Computed values

| Compound | Space group | Case | Method | Result |
|---|---|---|---|---|
| triuranium silicide (U3Si) | I4/mcm, tetragonal | - | optB88-vdW | density of states N(E) averaged over approximately E_F ± 0.2 eV 2.188 states/eV per atom |
| Zr5Tl | Amm2 | - | AM05 | density of states N(E) averaged over approximately E_F ± 0.2 eV 1.200 states/eV per atom |
| L12 Pt3Sn | Pm-3m | -1% uniaxial strain along [111] | DFT-PBEsol | density of states N(E) averaged over approximately E_F ± 0.2 eV 0.307 states/eV per atom; Fermi-surface average of v_F 3.067 10⁵ m/s; strain-induced change in total energy 1.021 meV atom⁻¹; uniaxial stress σ (positive in tension) -2.102 GPa |
| Al3MoRu4 | P4/mmm, tetragonal | - | DFT-r2SCAN | density of states N(E) averaged over approximately E_F ± 0.2 eV 0.358 states/eV per atom; Hill shear modulus 125.3 GPa; isotropic Young's modulus in the Voigt–Reuss–Hill (VRH) scheme 321.1 GPa; elastic modulus C11 415.9 GPa; elastic modulus C12 161.4 GPa; elastic modulus C13 154.9 GPa |
| AuNiZr2 | Pmc21, orthorhombic | - | mBEEF | density of states N(E) averaged over approximately E_F ± 0.2 eV 0.914 states/eV per atom |
| Cu4ScSn | F-43m, cubic | - | DFT-r2SCAN | density of states N(E) averaged over approximately E_F ± 0.2 eV 0.658 states/eV per atom |
| GaIn2La3 | P-3m1, trigonal | under biaxial strain of +1.6% in the (11-20) plane, other dimensions fixed | DFT-PBEsol | density of states N(E) averaged over approximately E_F ± 0.2 eV 0.609 states/eV per atom; strain-induced change in total energy 5.804 meV atom⁻¹; average in-plane stress (tensile positive) 1.980 GPa |
| AgAl2Cu2Ir | Fmm2, orthorhombic | - | DFT-r2SCAN | density of states N(E) averaged over approximately E_F ± 0.2 eV 0.283 states/eV per atom |